r²SCAN+rVV10 run on MFM capacitor at V = 0 (film: Pca21 HfO2 (111), both electrodes: Ru (0001)), film thickness: 10 cation planes, electrodes: hcp Ru strained to the film, interfaces: abrupt, single domain, P reference: cubic fluorite (remark: not checked against measurements) finished: out-of-plane polarization ratio P_mid-film/P_bulk = 105 %